Computed values

| Formula | Space group | Case | Functional | Remark | Result |
|---|---|---|---|---|---|
| YScSe3 | C2/m | cobalt substitutional on scandium, Wyckoff position 2a (0, 0, 0) | r2SCAN+rVV10 with HSE06 band edges | - | number of unpaired electrons (q = 0) 2; number of unpaired electrons (q = -1) 3; number of unpaired electrons (q = -2) 2 |
| In2TeSe4 | I4/m | selenium-on-indium antisite defect | r2SCAN+rVV10 with HSE06 band edges | further charges may be stable | number of unpaired electrons (q = +1) 0.00; number of unpaired electrons (q = 0) 1; number of unpaired electrons (q = -1) 0.00 |
| wurtzite AlN | - | nickel substitutional on aluminum | r2SCAN with HSE06 band edges | - | number of unpaired electrons (q = +2) 1; number of unpaired electrons (q = +1) 2; number of unpaired electrons (q = 0) 3; number of unpaired electrons (q = -1) 2; number of unpaired electrons (q = -2) 1 |
| Cs2HfF6 | P-3m1 | interstitial fluorine | r2SCAN with HSE06 band edges | further charges may be stable | number of unpaired electrons (q = 0) 1; number of unpaired electrons (q = -1) 0.00 |
| KLi4NbO5 | P-1 | interstitial O | r2SCAN with HSE06 band edges | - | number of unpaired electrons (q = +2) 0.00; number of unpaired electrons (q = +1) 1; number of unpaired electrons (q = 0) 0.00; number of unpaired electrons (q = -1) 1; number of unpaired electrons (q = -2) 0.00 |
| Cu2CdSiTeSe3 | Cm | In on Cd's site | r2SCAN with HSE06 band edges | - | number of unpaired electrons (q = +1) 0.00; number of unpaired electrons (q = 0) 1; number of unpaired electrons (q = -1) 0.00 |
| Ca2SnO4 | Imma | F on O's site, site 8i at 0.24 0.25 0.04 | r2SCAN with HSE06 band edges | - | number of unpaired electrons (q = +1) 0.00; number of unpaired electrons (q = 0) 1; number of unpaired electrons (q = -1) 0.00 |
| PdGeO4 | C2/m | fluorine substitutional on oxygen, crystallographic site 4i, (x, y, z) = (0.11, 0, 0.38) | r2SCAN+rVV10 with HSE06 band edges | - | number of unpaired electrons (q = +1) 0.00; number of unpaired electrons (q = 0) 1 |
| BiInS3 | Pnma | tin substitutional on indium | r2SCAN+rVV10 with HSE06 band edges | - | number of unpaired electrons (q = +1) 0.00; number of unpaired electrons (q = 0) 1; number of unpaired electrons (q = -1) 0.00 |
| SrMgGe | Pnma | germanium monovacancy | r2SCAN with HSE06 band edges | - | number of unpaired electrons (q = +2) 0.00; number of unpaired electrons (q = +1) 1 |
| chalcopyrite BeSiN2 | I-42d | interstitial beryllium | r2SCAN with HSE06 band edges | further charges may be stable | number of unpaired electrons (q = +2) 0.00; number of unpaired electrons (q = +1) 1 |
| Rb2Hg3S4 | Ibam | sulfur-on-mercury antisite defect, 8g site at (0, 0.34, 0.25) | r2SCAN+rVV10 with HSE06 band edges | further charges may be stable; From another starting structure this defect rearranged the whole cell, so a lower form exists, its energies are upper limits, and its levels may be wrong | number of unpaired electrons (q = +2) 0.00; number of unpaired electrons (q = +1) 1; number of unpaired electrons (q = 0) 0.00 |